- α-cristobalite SiO2(101) with 4.9 single silanols per nm², reaction O-Ge(OMe)3* + H2O → O-Ge(OH)(OMe)2* + MeOH (co-reactant's ligand exchange; following O-H* + Ge(OMe)4 → O-Ge(OMe)3* + MeOH; the grafted Ge is bonded to one O of the surface), 1.63 nm² cell: HSE06-D3(BJ)//r2SCAN+rVV10 (remark: r2SCAN+rVV10 missed its lab check on barriers; a higher saddle may lie on the way) energy barrier, largest rise from a minimum to a saddle point 0.91 eV, E<sub>TS</sub> relative to the separated reactants 0.15 eV, reverse activation barrier, highest minimum-to-saddle-point rise 0.78 eV, overall E<sub>a</sub> (max. rise from any state to a later state, incl. desorption) 0.91 eV